Calculated properties

| formula | case | functional | remark | quadrupole coupling C_Q of ¹⁷O [MHz] |
|---|---|---|---|---|
| amorphous In-Zn-O with In:Zn = 5:1 | O atom (bonded to 3 In at 2.07 to 2.12 Å), defect-free, quenched sample 4 | LAK on r²SCAN geometries | such values missed their lab check; a learned potential made the glass | 5.45 |